The band of the antisymmetric deformation of CH3 bonded to O (2 modes per cell) at the reacting site after the step O-H* + Si(nPr)(OMe)3 → O-Si(nPr)(OMe)2* + MeOH on α-cristobalite SiO2(101) with 4.9 single silanols per nm² (1.6 nm² cell) was studied in GGA-PBEsol (remark: not checked against measurements; the product may have lower forms), where its infrared intensity (per cell, field normal to the surface) equals 7.0 km/mol. Within r²SCAN, a Zn atom (bonded to 4 O; 3.96 Å from the defect) at an O vacancy (charge +2; the missing O was bonded to 3 Ga and 1 Zn; nearest metals Ga at 2.1 Å, Zn at 2.3 Å, Ga at 2.4 Å, Ga at 2.4 Å and Ga at 3.1 Å) in low-density non-crystalline InGaZnO4 (mass density 5.53 g/cm³) (remark: such values missed their lab check; a learned potential made the glass) is found to have a quadrupole coupling C_Q of ⁶⁷Zn of -26.8 MHz and a field-gradient asymmetry η of 0.88.